{"compound": "MgFBr", "space_group": "P6_3/mmc", "system": "-1.2% [1-100] uniaxial strain", "method": "HSE06 hybrid DFT", "computed Eg [eV]": 5.17}
{"compound": "BiSb", "space_group": "R3m", "system": "ε_biax = +3% in the (11-20) plane", "method": "DFT (PBE)", "cell volume per atom [Å³ per atom]": 35.8}